Computed values

- amorphous mixed oxide of indium, gallium and zinc in the atomic proportions 1:1:4, O atom (bonded to 1 In and 2 Ga; 3.18 Å from the defect) at an O vacancy (charge +2; the missing O was bonded to 1 In, 1 Ga and 1 Zn; nearest metals In at 2.3 Å, Zn at 2.5 Å, Ga at 2.7 Å, In at 3.4 Å and In at 3.5 Å): HSE06 on r²SCAN geometries (remark: such values missed their lab check; a learned potential made the glass) quadrupole coupling C_Q of ¹⁷O 4.85 MHz
- InGaZnO₄ (amorphous, low density, 5.24 g/cm³), O atom (bonded to 1 In, 1 Ga and 1 Zn; 3.19 Å from the defect) at an O vacancy (charge +2; the missing O was bonded to 1 In and 2 Ga; nearest metals Ga at 1.9 Å, Ga at 2.2 Å, In at 2.7 Å, Ga at 3.2 Å and Zn at 3.5 Å): r2SCAN meta-GGA (remark: such values missed their lab check; a learned potential made the glass) quadrupole coupling C_Q of ¹⁷O 3.94 MHz, field-gradient asymmetry η 0.64
- amorphous In-Ga oxide (In:Ga = 1:1), O atom (bonded to 1 In and 3 Ga at 1.86 to 2.17 Å), defect-free, quenched sample 2: HSE06 on r²SCAN geometries (remark: such values missed their lab check; a learned potential made the glass) quadrupole coupling C_Q of ¹⁷O -3.60 MHz
- amorphous mixed oxide of indium, gallium and zinc in the atomic proportions 1:1:2, O atom (bonded to 1 In and 3 Zn; 3.17 Å from the defect) at interstitial H (charge -1; as a hydroxyl; nearest metals Zn at 2.4 Å, Zn at 2.5 Å, Zn at 2.6 Å, In at 2.8 Å and Zn at 3.1 Å): LAK on r²SCAN geometries (remark: such values missed their lab check; a learned potential made the glass; it may ionize in a larger cell; metals trap two of the electrons, and in HSE06 such forms are almost never as stable as charge +1) quadrupole coupling C_Q of ¹⁷O -2.18 MHz
- amorphous In-Ga-Zn oxide (In:Ga:Zn = 1:3:2), O atom (bonded to 2 Ga and 1 Zn; 3.17 Å from the defect) at interstitial H (charge -1; as H on metal; nearest metals In at 1.8 Å, Zn at 2.2 Å, Zn at 2.9 Å, Zn at 2.9 Å and Ga at 3.1 Å): r2SCAN meta-GGA (remark: such values missed their lab check; a learned potential made the glass; usually not the lowest form at this charge; includes a lasting rearrangement of the glass) quadrupole coupling C_Q of ¹⁷O 4.50 MHz, field-gradient asymmetry η 0.27
- amorphous In-Ga-Zn oxide (In:Ga:Zn = 4:2:3), O atom (bonded to 4 Zn; 3.81 Å from the defect) at an O vacancy (charge +2; the missing O was bonded to 1 In, 1 Ga and 2 Zn; nearest metals Zn at 2.3 Å, Zn at 2.3 Å, Ga at 2.9 Å, Ga at 3.2 Å and In at 3.7 Å): r2SCAN meta-GGA (remark: such values missed their lab check; a learned potential made the glass; includes a lasting rearrangement of the glass) quadrupole coupling C_Q of ¹⁷O 1.39 MHz, field-gradient asymmetry η 0.34
- amorphous In-Ga-Zn oxide (In:Ga:Zn = 2:1:2), O atom (bonded to 2 In and 2 Zn; 3.25 Å from the defect) at an O vacancy (charge +2; the missing O was bonded to 1 Ga and 3 Zn; nearest metals Ga at 1.8 Å, Zn at 2.0 Å, Zn at 2.2 Å, Zn at 2.7 Å and In at 3.6 Å): r2SCAN meta-GGA (remark: such values missed their lab check; a learned potential made the glass) quadrupole coupling C_Q of ¹⁷O -2.21 MHz, field-gradient asymmetry η 0.77
- In-Ga-O in the amorphous phase (In:Ga at. ratio 2:1), O atom (bonded to 3 In; 3.91 Å from the defect) at interstitial H (charge -1; as H on metal; nearest metals In at 1.8 Å, In at 2.2 Å, In at 2.5 Å, In at 3.0 Å and In at 3.2 Å): r2SCAN meta-GGA (remark: such values missed their lab check; a learned potential made the glass; usually not the lowest form at this charge; includes a lasting rearrangement of the glass) quadrupole coupling C_Q of ¹⁷O 4.21 MHz, field-gradient asymmetry η 0.82